* Au₂PbBi in Amm2: r2SCAN 6s orbital population per Bi atom (occupied states) 1.9, band center ε_6s − E_F of occupied Bi states -10.96 eV, 6p orbital population per Bi atom (occupied states) 3.2, band center ε_6p − E_F of occupied Bi states -3.20 eV
* TlBa₄Bi₃O₁₂ in C2/m: r2SCAN 6s orbital population per Bi atom (occupied states) 1.2, band center ε_6s − E_F of occupied Bi states -9.23 eV, 6p orbital population per Bi atom (occupied states) 1.2, band center ε_6p − E_F of occupied Bi states -4.85 eV, 2p orbital population per O atom (occupied states) 5.1, band center ε_2p − E_F of occupied O states -2.81 eV
* ScZr₁₂Zn₃ in P4/mmm: r2SCAN 3d orbital population per Sc atom (occupied states) 1.8, band center ε_3d − E_F of occupied Sc states -1.20 eV, 4d orbital population per Zr atom (occupied states) 3.3, band center ε_4d − E_F of occupied Zr states -1.31 eV, 3d orbital population per Zn atom (occupied states) 9.9, band center ε_3d − E_F of occupied Zn states -6.77 eV
* orthorhombic lanthanum tantalate: r2SCAN 2p orbital population per O atom (occupied states) 4.8, occupied O 2p band centre relative to the VBM -1.96 eV
* Hf₆NbSn₂ in P6̄2m: r2SCAN 5p orbital population per Sn atom (occupied states) 3.1, band center ε_5p − E_F of occupied Sn states -2.99 eV
* RbAgZn₂Cl₆ in C2/c: r²SCAN+rVV10 3p orbital population per Cl atom (occupied states) 5.7, occupied Cl 3p band centre relative to the VBM -2.30 eV
* ScSe₂ in C2/m: r2SCAN 3d orbital population per Sc atom (occupied states) 1.6, 4p orbital population per Se atom (occupied states) 4.6, occupied Se 4p band centre relative to the VBM -2.44 eV
* DyAgSi in P6̄2m: r2SCAN 5d orbital population per Dy atom (occupied states) 2.2, band center ε_5d − E_F of occupied Dy states -2.62 eV, 4d orbital population per Ag atom (occupied states) 9.7, band center ε_4d − E_F of occupied Ag states -5.35 eV, 3p orbital population per Si atom (occupied states) 3.3, band center ε_3p − E_F of occupied Si states -2.53 eV
* Sc₃PdGa₂AlGe₂ in Amm2: r2SCAN 3d orbital population per Sc atom (occupied states) 1.9, band center ε_3d − E_F of occupied Sc states -2.33 eV, 4d orbital population per Pd atom (occupied states) 9.2, band center ε_4d − E_F of occupied Pd states -4.42 eV, 4s orbital population per Ga atom (occupied states) 1.1, band center ε_4s − E_F of occupied Ga states -7.43 eV
* SrBi₂Te₄ in Cmcm: r²SCAN+rVV10 6s orbital population per Bi atom (occupied states) 2.0, occupied Bi 6s band centre relative to the VBM -10.68 eV, 6p orbital population per Bi atom (occupied states) 2.5, 5s orbital population per Te atom (occupied states) 1.8, occupied Te 5s band centre relative to the VBM -10.33 eV, 5p orbital population per Te atom (occupied states) 4.7
* C₁₂H₈CdCl₂N₂ in C2/c: r²SCAN+rVV10 2p orbital population per C atom (occupied states) 2.8, occupied C 2p band centre relative to the VBM -4.82 eV, 3p orbital population per Cl atom (occupied states) 5.7, occupied Cl 3p band centre relative to the VBM -1.21 eV
* La₂NiPt₄Sb₃ in P4̄m2: r2SCAN 5d orbital population per La atom (occupied states) 2.2, band center ε_5d − E_F of occupied La states -2.63 eV, 4f orbital population per La atom (occupied states) 0.2, band center ε_4f − E_F of occupied La states -1.97 eV, 3d orbital population per Ni atom (occupied states) 8.8, band center ε_3d − E_F of occupied Ni states -1.61 eV
* LaAc₃N₄ in Cmmm: r2SCAN 5d orbital population per La atom (occupied states) 1.4, band center ε_5d − E_F of occupied La states -1.83 eV, 4f orbital population per La atom (occupied states) 0.2, band center ε_4f − E_F of occupied La states -1.40 eV, 6d orbital population per Ac atom (occupied states) 1.4, band center ε_6d − E_F of occupied Ac states -1.88 eV
* Th(BH4)3 in Fm-3c: r2SCAN 6d orbital population per Th atom (occupied states) 2.1, band center ε_6d − E_F of occupied Th states -6.10 eV, 5f orbital population per Th atom (occupied states) 0.6, band center ε_5f − E_F of occupied Th states -3.90 eV, 2p orbital population per B atom (occupied states) 2.6, band center ε_2p − E_F of occupied B states -6.55 eV
* YRu₂Ge₂ in I4/mmm: r2SCAN 4d orbital population per Y atom (occupied states) 1.8, band center ε_4d − E_F of occupied Y states -2.60 eV, 4d orbital population per Ru atom (occupied states) 7.5, band center ε_4d − E_F of occupied Ru states -2.24 eV, 4s orbital population per Ge atom (occupied states) 1.3, band center ε_4s − E_F of occupied Ge states -9.34 eV
* CaScPd6 in P4/mmm: r2SCAN 3d orbital population per Sc atom (occupied states) 1.7, band center ε_3d − E_F of occupied Sc states -2.69 eV, 4d orbital population per Pd atom (occupied states) 9.4, band center ε_4d − E_F of occupied Pd states -2.50 eV